Compound & Space group & System & Functional & Remark & Result & lab value \\
\hline
nickeline (NiAs) & P63/mmc & (11-20) surface, 5.5 Å film & revPBE+SOC & - & vacuum work function 4.69 eV & - \\
LiF & Fm-3m & (001) surface, 4.0 Å film & PBEsol & - & surface energy 0.35 J/m2 & LiF (Fm-3m): surface energy 0.34 J/m² (experimental) \\
orthorhombic Al$_9$Ta$_2$W & Fmmm, no. 69 & - & PET-OMat-S (machine-learned potential) & - & mean atomic volume 15.7 Å3/atom & - \\
SrPdCdGa2 & P4/nmm & (100) surface, 6.6 Å film & PBE & doubtful: it includes the strain energy of another functional's geometry & surface energy 0.80 J/m2 & - \\
cubic SiC$_2$N$_4$ & Pn-3m, no. 224 & carbon-site boron (B$_{C}$), on 1 of 8 sublattice sites & PBE & - & substitution energy 0.42 eV & - \\
monoclinic In$_4$Ag$_6$AuNi & Cm, no. 8 & - & PBEsol & - & mean atomic volume 17.7 Å3/atom & - \\
orthorhombic Pt$_2$Nb & Immm, no. 71 & (0 1 0) slab, slab thickness = 8.0 Å & PBE & - & electronic density of states near the Fermi level (within about 0.2 eV) 0.783 states/eV per atom & - \\
SnSi3 & Cm & - & LDA & - & mean atomic volume 22.6 Å3/atom & - \\